DFT results

an O vacancy near the interface of amorphous Al2O3 on bixbyite In2O3(001) (4.1 Å into the amorphous Al2O3 from interface 2, at a site bonded to 3 Al) was studied in DFT (r2SCAN) (remark: one site in one model; one charge is only metastable; a nearby site is lower; a lower state of another sort isn't counted; not converged with the cell's size; a lower structure may be missing; the same calculation in HSE06 missed its lab check), where its transition level above valence band of bixbyite In2O3 (+2/0) equals 3.56 eV.